Computed values

compound	space group	method	result
Ag2La6N	P21/c, monoclinic	r²SCAN	bulk resistivity times mean free path along the axis where the product is largest 42.0 ×10⁻¹⁶ Ω m²; spin polarization of the current 5 %
BiGaSr4	C2/c, monoclinic	r²SCAN	bulk resistivity times mean free path along the axis where the product is largest 267 ×10⁻¹⁶ Ω m²; spin polarization of the current -3 %
Ti3Nb	P63/mmc	r²SCAN	bulk resistivity times mean free path along the axis where the product is largest 8.99 ×10⁻¹⁶ Ω m²
Au10Pt2La	Fmmm, orthorhombic	r²SCAN	bulk resistivity times mean free path along the axis where the product is largest 25.7 ×10⁻¹⁶ Ω m²
LaPd2As2	P4/nmm	r²SCAN	bulk resistivity times mean free path along the axis where the product is largest 47.9 ×10⁻¹⁶ Ω m²
Sn3AuCu	P-1, triclinic	r²SCAN	bulk resistivity times mean free path along the axis where the product is largest 13.4 ×10⁻¹⁶ Ω m²
RuMoTi2	P4/mmm, tetragonal	r²SCAN	bulk resistivity times mean free path along the axis where the product is largest 6.71 ×10⁻¹⁶ Ω m²
ZnAuMg6	I4/mmm, tetragonal	r²SCAN	bulk resistivity times mean free path along the axis where the product is largest 11.3 ×10⁻¹⁶ Ω m²
Sc3ZnC4	Immm	r²SCAN	bulk resistivity times mean free path along the axis where the product is largest 34.4 ×10⁻¹⁶ Ω m²
ScMgIrPd	P4mm	r²SCAN	bulk resistivity times mean free path along the axis where the product is largest 32.5 ×10⁻¹⁶ Ω m²
CaIn2SnBi2	Pmc21	r2SCAN+rVV10	bulk resistivity times mean free path along the axis where the product is largest 42.2 ×10⁻¹⁶ Ω m²
Ga6Pd4Ba	P-6m2, hexagonal	r²SCAN	bulk resistivity times mean free path along the axis where the product is largest 22.0 ×10⁻¹⁶ Ω m²
ZnAu2AgBa	I-4m2, tetragonal	r²SCAN	bulk resistivity times mean free path along the axis where the product is largest 15.7 ×10⁻¹⁶ Ω m²
Co4Fe3Ti	Pmmm, orthorhombic	r²SCAN	bulk resistivity times mean free path along the axis where the product is largest 20.0 ×10⁻¹⁶ Ω m²; spin polarization of the current 51 %
Re2Gd2Si2B	C2/m, monoclinic	r²SCAN	bulk resistivity times mean free path along the axis where the product is largest 30.5 ×10⁻¹⁶ Ω m²; spin polarization of the current 28 %
Co2LaSiP	I4mm, tetragonal	r²SCAN	bulk resistivity times mean free path along the axis where the product is largest 17.5 ×10⁻¹⁶ Ω m²; spin polarization of the current 26 %
InNbCo2	P4/mmm, tetragonal	r²SCAN	bulk resistivity times mean free path along the axis where the product is largest 127 ×10⁻¹⁶ Ω m²
AgFe2Hf3	P4/mmm, tetragonal	r²SCAN	bulk resistivity times mean free path along the axis where the product is largest 101 ×10⁻¹⁶ Ω m²
GaCu2Ca2	Immm, orthorhombic	r²SCAN	bulk resistivity times mean free path along the axis where the product is largest 37.7 ×10⁻¹⁶ Ω m²
Pd6CaAs4	P-6m2, hexagonal	r²SCAN	bulk resistivity times mean free path along the axis where the product is largest 20.8 ×10⁻¹⁶ Ω m²
La2Pt3InSn4	P-4m2	r²SCAN	bulk resistivity times mean free path along the axis where the product is largest 37.5 ×10⁻¹⁶ Ω m²
Ag2Pd6Ni	Fmmm, orthorhombic	r²SCAN	bulk resistivity times mean free path along the axis where the product is largest 13.3 ×10⁻¹⁶ Ω m²; spin polarization of the current 27 %
TaCrNi	Amm2	r²SCAN	bulk resistivity times mean free path along the axis where the product is largest 20.2 ×10⁻¹⁶ Ω m²; spin polarization of the current 19 %
LaAgZnGe2	I-4m2	r²SCAN	bulk resistivity times mean free path along the axis where the product is largest 20.7 ×10⁻¹⁶ Ω m²
Fe2YGeC	Cmcm, orthorhombic	r²SCAN	bulk resistivity times mean free path along the axis where the product is largest 50.9 ×10⁻¹⁶ Ω m²
Pd4PtSn10	R-3m	r²SCAN	bulk resistivity times mean free path along the axis where the product is largest 18.8 ×10⁻¹⁶ Ω m²
Pt4NiY2Si3	P-4m2, tetragonal	r²SCAN	bulk resistivity times mean free path along the axis where the product is largest 38.5 ×10⁻¹⁶ Ω m²
Sn6YSr	P4/mmm, tetragonal	r²SCAN	bulk resistivity times mean free path along the axis where the product is largest 13.4 ×10⁻¹⁶ Ω m²
PrIr2B2	Fddd	r²SCAN	bulk resistivity times mean free path along the axis where the product is largest 22.5 ×10⁻¹⁶ Ω m²
Cu2Ba3O6	I4/mmm, tetragonal	r²SCAN	bulk resistivity times mean free path along the axis where the product is largest 455 ×10⁻¹⁶ Ω m²
Pt4Pd2Y2Si	I4/mmm, tetragonal	r²SCAN	bulk resistivity times mean free path along the axis where the product is largest 19.9 ×10⁻¹⁶ Ω m²
Bi8Pd4Ca3	Pbam, orthorhombic	r2SCAN+rVV10	bulk resistivity times mean free path along the axis where the product is largest 41.4 ×10⁻¹⁶ Ω m²